Q: What does PBE give for monoclinic NiLiO₂ (C2/m, monoclinic) (remark: doubtful)?
A: The electronic density of states near the Fermi level (within about 0.2 eV) is 0.236 states/eV per atom and the near-EF spin polarization is 99.53 %.

Q: What does PBEsol+U give for tetragonal ordered PbHf₀.₅Ti₀.₅O₃ (P4mm, tetragonal) (-1.5% (100) biaxial strain)?
A: The directionally averaged hole effective mass (harmonic mean) is 0.509 m₀, the energy difference ΔE with respect to the unstrained lattice is 4.440 meV atom⁻¹ and the mean biaxial stress (tension positive) is -3.664 GPa.

Q: What does PBE give for tetragonal ordered Ge₀.₅Si₀.₅S₂ (I-4, tetragonal) (ε_[001] = +3%, uniaxial)?
A: The ⟨ε⊥⟩ is -1.526 %.

Task: estimate the PBEsol result for NiAs-type MoN.
Answer: min. optical phonon freq. at Γ (imag. as negative) 122.1 cm-1

Task: estimate the LDA result for monoclinic Ti₂FeS₄ (C2/m, monoclinic) (+3% (001) biaxial strain) (remark: doubtful: the average over energy may be far from the value at the Fermi level itself, and can even change the other way).
Answer: electronic density of states near the Fermi level (within about 0.2 eV) 0.543 states/eV per atom

Q: What does PBE give for trigonal ordered W₀.₅Mo₀.₅S₀.₇₅Se₁.₂₅ (P3m1, trigonal) (-1.6% (0001) biaxial strain)?
A: The calculated bandgap is 0.64 eV.

Task: estimate the r2SCAN result for orthorhombic CaBr₂ (+2.4% (100) biaxial strain).
Answer: CBM effective mass 0.80 m₀

Task: estimate the r2SCAN result for trigonal ordered Sc₀.₅Al₀.₅N (P3m1, trigonal).
Answer: calculated bandgap 3.69 eV